Simulation summary

DFT-PBEsol gives NiInCu2 [I-4m2] (on the lattice of NiAgCu2) a DOS within ~0.2 eV of EF of 0.424 states/eV per atom, a Fermi-surface average of vF of 7.057 10⁵ m/s, a largest on-site spin moment of 0.000 μB, a direction-averaged ωp of 7.086 eV, an intraband plasma frequency ωp (E ∥ ab) of 6.572 eV and an intraband plasma energy for polarisation parallel to the c axis of 8.016 eV.